First-principles data

| Formula | System | Functional | Remark | Isotropic ¹⁷O hyperfine constant a_iso [MHz] | Smallest-magnitude ¹⁷O A-tensor principal component [MHz] | Principal value of A(¹⁷O) with the second-largest magnitude [MHz] | Largest-magnitude principal value of the ¹⁷O hyperfine tensor [MHz] |
|---|---|---|---|---|---|---|---|
| amorphous InGaZnO4 | O atom (neighbours Ga at 1.83 Å (which has 4 O), Zn at 2.07 Å (4 O), In at 2.18 Å (5 O); H at 2.06 Å; 2.06 Å from the defect) at interstitial H (charge 0; as H on metal; nearest metals Zn at 2.0 Å, Ga at 2.5 Å, Zn at 2.6 Å, Ga at 2.8 Å and Ga at 3.2 Å) | r2SCAN meta-GGA | a learned potential made the glass; the structure isn't a minimum in HSE06; this form is never the stable one in HSE06 | -95.0 | -70.0 | -71.0 | -143 |